Simulation summary

Crystal, Symmetry, System, Theory, Remark, Result
Al3Sc, Pm-3m, Mn on Al's site, r2SCAN + defect scattering theory, not checked against measurements; the functionals differ widely, residual resistivity in the dilute limit 10.4 μΩ cm per at.%
Nb(110) with 0.8 Br per nm² on its terrace, -, "etch step *Nb + *Br → NbBr(g) (the Nb is an adatom, and takes Br from the terrace), 1.23 nm² cell", rev-vdW-DF2//r2SCAN+rVV10, not checked against measurements; its electronic state is in doubt, "reaction energy (to the adsorbed products, before desorption) 0.15 eV"
the reaction RhH(CO)4(g) → Rh(s) + 4 CO(g) + 1/2 H2(g), -, -, r2SCAN+rVV10//rev-vdW-DF2, "this method missed its lab check, putting depositions too far uphill", electronic reaction energy 2.45 eV; reaction free energy with each gas at 1 bar (200 °C) 0.05 eV; reaction free energy with each gas at 1 bar (300 °C) -0.40 eV; reaction free energy with each gas at 1 bar (400 °C) -0.85 eV
electron-impact ion-pair formation from gas-phase GaCl2 giving GaCl⁺ and Cl⁻, -, -, r2SCAN-D4//ωB97X-D3(BJ), not checked against measurements, thermochemical threshold energy at 0 K 8.50 eV